compound  symmetry  system  theory  remark  result
AlMe3 adsorbed on TiN(111), with a full layer of NH in the places of the next N  -  non-dissociative adsorption, θ = 1.08 nm⁻²  r²SCAN+rVV10  an idealized termination  adsorption-induced deformation energy of the surface 0.78 eV; deformation energy of the adsorbate 0.80 eV; interaction term of the adsorption energy, with adsorbate and surface in their deformed geometries -2.58 eV; adsorption energy contribution from nonlocal vdW correlation -0.43 eV
a-TiO$_2$ with an OH site density of 4.1 sites/nm²  -  reaction O-H* + Ru(C6H6)(chd) → O-Ru(C6H6)(chd·H)* (Ru(C6H6)(chd) = (benzene)(1,3-cyclohexadiene)ruthenium), surface cell area 1.46 nm², p = 10 Pa  transition-state theory on r²SCAN+rVV10  this method missed its lab check on sticking probabilities; a lower path may exist; one patch of a glass that a learned potential made; the product can fall back, so it assumes a further step that takes 1 s  common logarithm of the net per-site reaction rate in s⁻¹ at 150 °C, competition from other reactions ignored 0.4; common logarithm of the net per-site reaction rate in s⁻¹ at 250 °C, competition from other reactions ignored -2.7; common logarithm of the net per-site reaction rate in s⁻¹ at 350 °C, competition from other reactions ignored -4.8; common logarithm of the net per-site reaction rate in s⁻¹ at 450 °C, competition from other reactions ignored -6.2
gas-phase dissociation nBuOH → nBu + OH  -  parent molecule: 1-butanol  PBE0-D3(BJ)//ωB97X-D3(BJ)  not checked against measurements  bond dissociation energy at 0 K 3.84 eV
Sc-doped wurtzite GaN with Sc on 8.33% of cation sites  -  (0001) film, biaxial strain ε = +2%, one Ga$_{44}$Sc$_4$N$_{48}$ quasirandom cell, no domain walls  PBEsol  not checked against measurements  piezoelectric constant e$_{33}$ 1.30 C/m²; piezoelectric constant e$_{31}$ -0.28 C/m²; piezoelectric constant e$_{15}$ -0.18 C/m²; piezoelectric stress constant e$_{31}$,f of a clamped thin film -0.70 C/m²
amorphous Si$_2$N$_2$O terminated with 1.7 NH$_2$, 3.4 OH and 3.4 NH groups per nm²  -  etch step (*NH)(*O)SiF2 + HF(g) + HF(g) → (*O)SiF3···*NH2 + HF(g) (HF adding across the Si-N back bond, with a second HF as the proton's relay; once the site has reacted with 1 HF), Si–F = 1.58/1.60 Å, Si–O = 1.62 Å and Si–N = 1.68 Å at the reacting Si before the step, 1.18 nm² supercell  HSE06-D3(BJ)//r²SCAN+rVV10  one patch of a glass that a learned potential made; one site of one small amorphous model; the surface is metastable, as it has a lower form  calculated thin-slab energy gap before the reaction step, taking surface states into account 5.13 eV; vacuum-aligned HOMO level of the starting slab -6.18 eV; E$_{LUMO}$ − E$_{vac}$ of the slab before reaction -1.05 eV; calculated E$_{gap}$ (thin slab, incl. surface states, TS) 5.24 eV
solid W(C3H5N)(MeCN)Cl4 (C3H5N has SMILES C=CC[N-2])  -  molecular crystal, space group P21, 2 formula units per primitive cell, an ordered model of a disordered crystal  rev-vdW-DF2  this method missed its lab check on differences between like compounds; a free molecule has an imaginary mode; this functional's sublimation energies depend on the pseudopotentials  electronic sublimation energy (no vibrational corrections) 138.7 kJ mol⁻¹; heat of sublimation at 298 K 134.5 kJ mol⁻¹; negative of the intermolecular lattice energy 141.3 kJ mol⁻¹; intramolecular energy change on going from the crystal conformation to the relaxed gas-phase conformation -2.6 kJ mol⁻¹
Al$_3$Lu  Pm-3m, #221  N in an interstitial position (N$_{i}$)  RPBE + defect scattering theory  not checked against measurements  Δρ$_0$/c in the dilute limit 13.2 μΩ cm per at.%
4H-SiC  -  carbon divacancy (VC–VC), 4H polytype, charge -2, on the C site with 4 Si at 1.89 Å, atom: Si with 2 C at 2.15 to 2.25 Å and 3 Si at 2.33 to 2.42 Å, 1.0 Å from the defect  r²SCAN ΔSCF  such values missed their lab check; the frozen core may make Si's shifts 10 to 20% too large  ΔE$_B$(Si 2p) relative to the same site in the perfect lattice -2.02 eV; Si 2p BE shift referenced to the mean over Si sites in the pristine host -2.01 eV; initial-state component of the silicon 2p XPS chemical shift, referenced to the same crystallographic site in the defect-free host -1.28 eV; screening contribution to the Si 2p binding-energy shift with respect to the corresponding site in the pristine crystal -0.74 eV
interstitial C at the coincidence interface of Pnma NiSi(010) with two sheets of graphene  -  1 solute per 1.13 nm², 4:21 surface-cell coincidence, twist 12.6°, graphene strain 2.4% and 1%  r²SCAN+rVV10  not checked against measurements; an idealized interface, with no sites tried inside the graphene  free surface segregation energy, bulk NiSi interstitial site → NiSi fracture surface (negative when surface-bound) -2.61 eV
BaRh3Pb6  Cmcm  axes c < a < b  r2SCAN  -  a-axis length 8.294 Å; b-axis lattice constant 27.285 Å; c 4.560 Å
2H-CaGe$_2$  -  r2SCAN-relaxed structure  HSE06 + Boltzmann transport with a constant relaxation time  the same calculation in r2SCAN missed its lab check on Hall coefficients for a constant mean free path; the mean Hall coefficient's sign depends on the scattering that is assumed  ordinary low-field Hall coefficient R$_H$ for B ∥ a at 295 K (negative for electrons) 45.6 ×10⁻¹⁰ m³/C; 295 K low-field ordinary Hall coefficient (B along c, electrons negative, holes positive) -1.53 ×10⁻¹⁰ m³/C; low-field ordinary Hall constant at 295 K, averaged over field directions (positive if hole-like) 29.9 ×10⁻¹⁰ m³/C
CH3C(CH2)(CH3)N adsorbed on Si-terminated tetragonal MoSi2(112)  -  -  RPBE//rev-vdW-DF2  the same calculation in rev-vdW-DF2 missed its lab check; the surface itself rearranges  energy of formation from CH$_4$(g), NH$_3$(g) and H$_2$(g) 3.68 eV
the reaction CHCHO* → HCO* + CH* on Pt(111)  -  -  optB88-vdW//rev-vdW-DF2  not checked against measurements  reaction energy at infinite separation of the adsorbed species -0.52 eV
the reactant complex of the gas-phase reaction CH3C(O)OH + Si(CH3)(OSiH3)3 → CH4 + Si(OSiH3)3(OC(O)(CH3))  -  singlet; second reactant: a molecular model of a methyl; surface modeled: a low-k organosilicate  PW6B95-D3(BJ)//ωB97X-D3(BJ)  not checked against measurements  H$_{rel}$ (298 K, separated reactants as zero) -28.0 kJ mol⁻¹
gas-phase reaction Co(dmap)2 → Co(dmap) + dmap  -  dmap: 1-dimethylamino-2-propoxo  PBE0-D3(BJ)  -  interatomic distance from cobalt to the oxygen atom of the leaving ligand in the reactant 1.820 Å; interatomic distance from cobalt to the nitrogen atom of the leaving ligand in the reactant 1.969 Å; summed Wiberg-Mayer bond order to the departing ligand 0.87; Bader fragment charge of the leaving ligand before dissociation -0.53 e; vertical bond dissociation energy, electronic energy only 517 kJ mol⁻¹
Ba$_3$Cd$_2$Sb$_4$  C2/m, #12  r²SCAN geometry, b < c < a setting  PBEsol + Boltzmann transport with a constant relaxation time  the same calculation in r2SCAN missed its lab check on Hall coefficients for a constant mean free path; without dispersion, so weakly bound layers or chains may lie too far apart; so anisotropic that a polycrystal's value can lie far from the mean  low-field ordinary Hall constant at 295 K, averaged over field directions (positive if hole-like) 38.4 ×10⁻¹⁰ m³/C